Simulation summary

Q: What does vdW-DF give for Hf4Pd2AgAu5 (space group I4mm, no. 107) (I4mm chemical order, 10% hetero-pairs) (remark: doubtful: it includes the strain energy of another functional's geometry)?
A: The E − E(I4mm order, 40% unlike pairs) is 7.238 meV atom⁻¹.